First-principles data

| compound | space group | case | method | remark | EA [eV] |
|---|---|---|---|---|---|
| MgCN2 | - | (11-20) film, about 8 Å thick | LDA | - | 2.20 |
| TeO3 | #12 | nanosheet, 2-layer stack | r²SCAN+D3(BJ) | - | 6.42 |
| Zn3SSeTe | #44 | (100) facet, 8.1 Å slab | rVV10 | - | 3.97 |
| Ag2TeI4 | I4/m | (100) surface, 8.0 Å film | LDA | - | 4.91 |
| CsBi2F7 | #65 | (100) facet, 3.6 Å slab | PBEsol | - | 2.96 |
| HfS2Br2 | - | substitutional Te on the S site (site 2 of 2) in a sheet, 1 in every 12 substituted | HSE06 | - | 4.01 |
| HgBi2 | #164 | (11-20) facet, 9.0 Å slab | HSE06 | - | 3.53 |
| W2Mo3S2Se8 | #8 | nanosheet, thickness 1 layer | HSE06+D3(BJ) | - | 3.76 |
| In2Ga2N3As | R3m | (11-20) surface, 3.5 Å film | HSE06 | doubtful: this k-mesh is coarse for a metal | 3.44 |
| MgAgCl3 | #148 | (11-20) facet, 9.7 Å slab | HISS | - | 3.42 |
| Mg2Cd3S4Se | Imm2 | (010) surface, 8.2 Å film | PBEsol | - | 4.02 |
| NaAlSi | #129 | (100) facet, 12.3 Å slab | r²SCAN+D3(BJ) | - | 3.27 |
| Ag2AlF5 | - | (010) surface slab, thickness: approx. 14 Å, indexing: ordered cell, substitution: H for outermost F | PBEsol+D3 | - | 4.59 |
| InGeGaTe3 | P3m1 | (11-20) surface, 4.2 Å film | HSE06 | doubtful: this k-mesh is coarse for a metal | 4.21 |
| Cs2LaAgI6 | - | (10-10) surface slab, with a thickness of about 7 Å | r²SCAN | - | 2.30 |
| Si | #11 | (010) facet, film thickness: 11.5 Å, termination: H | HISS | - | 3.10 |
| KNa2P | #59 | (010) facet, 12.8 Å slab | PBEsol | - | 2.27 |
| YS2 | P21/c | (001) surface, 3.9 Å film | HSE06 | - | 3.35 |
| TlIn4I5 | Immm | (100) surface, 4.8 Å film | HSE06 | - | 2.33 |
| In5AlAs6 | P31m | (10-10) surface, 6.4 Å film | HSE06 | - | 3.97 |
| RhSbS3 | #11 | nanosheet, 3-layer stack | r²SCAN+D3(BJ)+SOC | - | 4.84 |
| Mg5ZnO6 | #115 | (110) facet, 11.9 Å slab | HSE06 | - | 2.59 |
| orthorhombic AgInSe2 | - | (100) facet, 11.0 Å slab | optB88-vdW | - | 4.90 |
| YInSe3 | P21/m | (010) surface, 8.3 Å film | BEEF-vdW | - | 4.38 |